Crystal	Space group	Case	Theory	Remark	Result
ordered InAs0.75P0.25	Pmm2	antisite P on the In sublattice, 1a site at (0, 0, 0)	r²SCAN+rVV10 with HSE06 band edges	further charges may be stable	N_unpaired (q = +2) 0.00; N_unpaired (q = +1) 1
Bi3SnS6	P21/m	-	r²SCAN+rVV10	-	work function W of the 2D sheet 4.68 eV; single-layer thickness (outermost atoms, center to center) 10.04 angstrom; center-to-center distance between adjacent layers in the bulk 11.14 angstrom; d_min (interlayer, atom to atom) 3.17 angstrom
HoLi3Sb2	P-3m1	O atom occupying a Sb lattice site, optimal growth conditions for forming the defect	r²SCAN with HSE06 band edges	-	formation energy at the VBM for charge state +1 2.23 eV; formation energy at the VBM for charge state 0 2.30 eV; formation energy at the VBM for charge state -1 2.78 eV
o-HfO2	Pca21	Hf vacancy	DFT-r2SCAN	v_Hf(0) can rearrange into a lower defect; the host may rearrange around v_Hf(0); the host may rearrange around v_Hf(-1); v_Hf can rearrange into a lower defect	charge-state transition level (0/-) referenced to the VBM 0.70 eV
Ba2CaTe3	P-3m1	(10-10) slab, BaTe termination above CaTe	r²SCAN+rVV10	-	Δz of surface Ba (positive away from the slab center) -0.15 angstrom; Δz of surface Te (positive away from the slab center) 0.16 angstrom
Ba2C3FLaO9	P21/m	(001) slab, BaF termination above 2 O	DFT-r2SCAN	-	average surface stress (fxx + fyy)/2 (positive in tension) 0.0 N/m
BiIn2GaS6	P21/m	Si on Ga's site, in the growth that favours it most	r²SCAN+rVV10 with HSE06 band edges	further charges may be stable	formation energy at the VBM for charge state +1 -1.35 eV; formation energy at the VBM for charge state -1 3.76 eV
Ti1.5V0.5GaC	P63/mmc	random alloy	DFT-r2SCAN	-	formation energy per atom -0.79 eV atom⁻¹